monoclinic hafnia, barium at the hafnium position (BaHf), charge -1, spin 1/2, about C1 symmetry, nucleus: Ba with 8 O at 2.38 to 3.27 Å, part of the defect, 4.43 Å from the atom with the most spin; DD-PBE0 on HSE06 geometries (remark: this charge is never the stable one; the isotropic part lacks core polarization); isotropic ¹³⁷Ba hyperfine coupling a 88.0 MHz; axial ¹³⁷Ba hyperfine coupling b (A∥ = a + 2b) 28.3 MHz